DFT results

With PBE0-D3(BJ)//ωB97X-D3(BJ), we obtain for the gas-phase dissociation GaMeCl2 → GaCl2 + CH3 (remark: not checked against measurements) a BDE(0 K) of 3.11 eV. Calculations on the gas-phase dissociation Se(tBu)Cl → Se(tBu) + Cl with CCSD(T)//ωB97X-D3(BJ) (remark: not checked against measurements) yield a BDE(0 K) of 2.71 eV. Calculations on the vapor-phase elimination of atomic F from IrFCl3 to give IrCl3 with ωB97M-V//ωB97X-D3(BJ) (remark: not checked against measurements) yield a BDE(0 K) of 3.05 eV. With ωB97M-V//ωB97X-D3(BJ), we obtain for cleavage of the AlH2–SH bond in gas-phase AlH2(SH) (remark: not checked against measurements) a BDE(0 K) of 4.18 eV. Calculations on the gas-phase dissociation TaF4(OSiMe3) → TaF4 + OSiMe3 with PBE0-D3(BJ)//ωB97X-D3(BJ) (remark: not checked against measurements) yield a BDE(0 K) of 5.34 eV. With B2GP-PLYP-D3(BJ)//ωB97X-D3(BJ), we obtain for the vapor-phase elimination of atomic H from ZnHCl to give ZnCl (remark: not checked against measurements) a BDE(0 K) of 3.28 eV. Calculations on the gas-phase dissociation TiCl4(OMe2) → TiCl4 + Me2O with B2GP-PLYP-D3(BJ)//ωB97X-D3(BJ) (remark: not checked against measurements) yield a BDE(0 K) of 0.44 eV. Calculations on cleavage of the Co(CO)(NO)–H2O bond in gas-phase Co(CO)(NO)(OH2) with B2GP-PLYP-D3(BJ)//ωB97X-D3(BJ) (remark: not checked against measurements) yield a BDE(0 K) of 0.46 eV. With ωB97M-V//ωB97X-D3(BJ), we obtain for the vapor-phase elimination of atomic F from SiFBr to give SiBr (remark: not checked against measurements) a BDE(0 K) of 6.34 eV. Calculations on the gas-phase dissociation HfMe3 → HfMe2 + CH3 with B2GP-PLYP-D3(BJ)//ωB97X-D3(BJ) (remark: not checked against measurements; the spin-orbit correction may lower a closed shell slightly too much) yield a BDE(0 K) of 3.05 eV. With B2GP-PLYP-D3(BJ)//ωB97X-D3(BJ), we obtain for the gas-phase dissociation Cu(acac)(CNMe) → Cu(CNMe) + acac (CNMe: methyl isocyanide, acac: acetylacetonato) (remark: not checked against measurements) a BDE(0 K) of 4.67 eV. Calculations on the vapor-phase elimination of atomic I from CFCl2I to give CFCl2 with CCSD(T)//ωB97X-D3(BJ) (remark: not checked against measurements) yield a BDE(0 K) of 1.85 eV. Calculations on cleavage of the CuCl–N2 bond in gas-phase CuCl(N2) with B2GP-PLYP-D3(BJ)//ωB97X-D3(BJ) (remark: not checked against measurements) yield a BDE(0 K) of 1.17 eV. With r2SCAN-D4//ωB97X-D3(BJ), we obtain for the vapor-phase elimination of atomic Br from CH2ClBr to give CH2Cl (remark: not checked against measurements) a BDE(0 K) of 2.58 eV. Calculations on the vapor-phase elimination of atomic Cl from GaClBr2 to give GaBr2 with CCSD(T)//ωB97X-D3(BJ) (remark: not checked against measurements) yield a BDE(0 K) of 4.09 eV. Calculations on the gas-phase dissociation Al(CF3) → Al + CF3 with PBE0-D3(BJ)//ωB97X-D3(BJ) (remark: not checked against measurements) yield a BDE(0 K) of 2.85 eV.